{"compound": "Mg at the Σ5 (310)[001] symmetric tilt grain boundary in fcc Rh", "system": "one solute atom per 0.91 nm²", "method": "r2SCAN", "remark": "this method missed its lab check", "E_seg,min (from a bulk Rh substitutional site, negative if bound) [eV]": -0.48}